Simulation summary

aqueous-phase Hf–O bond scission in the cluster model Hf(OH)₃–OZr(OH)₃ of doped or mixed HfO₂, etchant H₂O₂ with its O–O bond unbroken, extra explicit waters: 3, etchant: 1 M, path: new group binds to the metal first by ωB97M-V/SMD//B3LYP-D4 (remark: this method missed its lab check; includes the metal's uptake of water; the metal may hold too few waters; forms with a further bridge, which can be much lower, were left out) → electronic energy of the fourth transition state relative to the separated reactants (Hf-O breaks and H transfer) -125.8 kJ/mol
the aqueous cleavage of the Si-O bond of SiF3-OSi(OH)3 (a cluster model of SiO2) by H3PO4, 2 further explicit waters, etchant at 1 mol/L, associative path by ωB97M-V/SMD//B3LYP-D4 (remark: this method missed its lab check; the vibrations don't confirm a saddle) → ΔE_elec of TS4 (Si–O cleavage) vs. separated reactants -28.2 kJ mol⁻¹